Computed values

When TiCoPtAl (P4mm) is calculated with SCAN, the formation enthalpy is -0.84 eV atom⁻¹. We ran r2SCAN meta-GGA on Cd5PbS3Se3 (No. 8) (remark: doubtful: it includes the strain energy of another functional's geometry) and found that its formation enthalpy is -0.70 eV atom⁻¹.